DFT results

compound	symmetry	theory	result
triclinic C17H9Cl2NO3Zn	P-1, no. 2	r2SCAN+rVV10	EFG tensor eigenvalue Vzz for N -6.55 ×10²¹ V/m²; nitrogen electric field gradient (EFG) asymmetry parameter 0.12; size of the N NMR quadrupolar coupling CQ 3.24 MHz; highest nuclear quadrupole resonance frequency of nitrogen 2.52 MHz; EFG tensor eigenvalue Vzz for Zn -1.32 ×10²¹ V/m²; zinc electric field gradient (EFG) asymmetry parameter 0.91
rhombohedral LiRh(CO3)2	R-3, no. 148	r2SCAN	EFG tensor eigenvalue Vzz for Li -0.075 ×10²¹ V/m²; lithium electric field gradient (EFG) asymmetry parameter 0.00; size of the Li NMR quadrupolar coupling CQ 0.072 MHz; highest nuclear quadrupole resonance frequency of lithium 0.036 MHz; EFG tensor eigenvalue Vzz for Rh -0.42 ×10²¹ V/m²; rhodium electric field gradient (EFG) asymmetry parameter 0.00